Simulation summary

MgO2 (Pa-3), +3% uniaxial strain along [001], other dimensions held; AM05; min. optical phonon freq. at Γ (imag. as negative): 213.8 1/cm
Ga2AlPAs2 (I-4m2), +0.8% biaxial strain in the (001) plane; r2SCAN; min. optical phonon freq. at Γ (imag. as negative): 90.50 1/cm; mean κ_lat (T = 300 K): 44.07 W/(m K); lattice thermal conductivity perpendicular to the c axis at room temperature: 49.49 W/(m K); average lattice thermal conductivity of the isotopically pure crystal at room temperature: 45.24 W/(m K)